Within HSEsol, ordered Hf0.5Zr0.5Ni2 [F-43m] is found to have a calculated band gap of 0.0 eV.
Within WC, Al2 O3 [R3m] (+3% equibiaxial strain in (0001), other strain components zero) is found to have a calculated band gap of 3.4 eV. Measurements on unstrained Al2 O3 (sapphire, R-3c) find a band gap of 9.0 eV (300 K).